DFT results

| formula | space group | theory | remark | result |
|---|---|---|---|---|
| tetragonal Sr2AgZn7 | P-4m2 | r2SCAN | - | 4d-projected electron count per Ag site in the occupied bands 9.9; occupied Ag 4d band center relative to the Fermi level -5.15 eV; 3d-projected electron count per Zn site in the occupied bands 10; occupied Zn 3d band center relative to the Fermi level -7.40 eV |
| monoclinic YSbI6 | C2 | r2SCAN+rVV10 shifted to the HSE06 gap | - | static index of refraction (electronic only) 2.40; high-frequency relative permittivity 5.78; n(589 nm) 2.64; long-wavelength refractive-index anisotropy 0.064; birefringence Δn at 589 nm 0.104; Abbe coefficient 6.9 |
| cubic Ca3PdN | Pm-3m | r2SCAN | - | ⟨q_Bader⟩(Ca) 1.34 e; ⟨q_Bader⟩(Pd) -1.98 e; ⟨q_Bader⟩(N) -2.05 e |
| cubic MgMnCu4 | F-43m | r2SCAN | - | minimum Cu–Cu interatomic distance 2.43 angstrom; shortest Mg–Cu bond length 2.85 angstrom; shortest Mn–Cu bond length 2.85 angstrom |
| trigonal Au7Zn2Al | P3m1 | r2SCAN | - | real part of the dielectric function at 633 nm -20; imaginary part of the dielectric constant at a wavelength of 633 nm 5.8 |
| orthorhombic Ba2CdAsP | Cmc21 | r2SCAN + spin-orbit coupling | - | spin-splitting energy ΔE (VB) 0.00 meV; valence-band spin-splitting constant 0.08 eV Å; conduction-band spin splitting Δc 0.00 meV; spin-splitting strength α in the conduction band 0.10 eV Å |
| monoclinic PdSb2S4 | P21/c | r2SCAN+rVV10 shifted to the HSE06 gap | - | static index of refraction (electronic only) 3.20; high-frequency relative permittivity 10.2; n(589 nm) 3.93; long-wavelength refractive-index anisotropy 0.417; birefringence Δn at 589 nm 0.873; direct absorption onset at α = 1 μm⁻¹ 1.69 eV |
| TlCu(SO4)(OH) | P21/m | r2SCAN+U+rVV10 | - | E_above_hull 0.0 meV/atom; calculated density 5.62 g/cm³; spin-orbit-corrected formation energy per atom -1.273 eV/atom |
| YRuF6 | R-3 | r2SCAN | - | density of states effective mass for electrons 6.9 m_0; Nc at 300 K 4.6e+20 cm^-3; splitting between the lowest CB and the next like-spin CB 1.65 eV; absolute energy difference between the majority- and minority-spin conduction band edges 1.40 eV; valence-band hole effective mass 15 m_0; density of states effective mass of holes 14 m_0 |
| CoRhIr2 | I4/mmm | r2SCAN | - | absorptive part of the interband relative permittivity at 3 eV 17; absorptive part of the interband relative permittivity at 5 eV 5.6 |
| tetragonal Mg2PdAu4 | I4/mmm | r2SCAN | - | atomic volume 18.2 Å³ per atom |
| Dy3Al2 | P42/mnm | r2SCAN | - | non-4f contribution to the total magnetic moment 0.00 μB per formula unit |
| monoclinic SrPdAu | C2/m | r2SCAN | - | principal component of the electric field gradient at the strontium site 0.94 ×10²¹ V/m²; EFG asymmetry parameter η at the Sr site 0.21; magnitude of the Sr quadrupole coupling constant 6.97 MHz; highest nuclear quadrupole resonance frequency of strontium 1.16 MHz; principal component of the electric field gradient at the palladium site 3.75 ×10²¹ V/m²; EFG asymmetry parameter η at the Pd site 0.46 |
| orthorhombic Y2Zn3Si | Pmc21 | r2SCAN | metallic, and in good metals electrons carry most of the heat | bulk modulus divided by modulus of rigidity 1.40; compressional wave velocity 5.32 km s⁻¹; sound velocity vT (shear mode) 3.22 km s⁻¹; Debye sound velocity vD 3.56 km s⁻¹; θ_Debye 393 K; minimal lattice thermal conductivity (k_min) 0.90 W/(m K) |
| tetragonal ScZrPdZn | P4mm | r2SCAN | - | shortest Sc–Pd bond length 2.85 angstrom; shortest Sc–Zn bond length 2.87 angstrom; shortest Zr–Zn bond length 2.88 angstrom |
| WTe3 | P21/c | r2SCAN+rVV10 | - | shortest W–Te bond length 2.65 angstrom |